DFT results

monoclinic hafnium oxide (P21/c, #14), Br(O) defect, on O bonded to 3 Hf at 2.08 Å on average, magnetization 1 μB per cell at charge +2 and 0 μB per cell at charge +1 / r²SCAN (remark: it has rearranged away from the named sites; one charge is never the lowest (negative U); such energies were too low in their lab check) / vertical emission energy if radiative (electron capture at charge +2): 3.38 eV
beta-silicon nitride, Si(N)–V(N), on N bonded to 3 Si at 1.73 Å on average and N bonded to 3 Si at 1.74 Å on average, magnetization 0 μB per cell at charge 0 and 1 μB per cell at charge -1, not the lowest-energy form at charge -1 / HISS (remark: one charge is never the lowest (negative U); such values missed their lab check) / vertical emission energy if radiative (electron capture at charge 0): 1.50 eV / vertical photoionization energy (electron release from charge -1): 3.09 eV / vertical emission energy if radiative (hole capture at charge -1): 3.54 eV / vertical photoionization energy (hole release from charge 0): 5.12 eV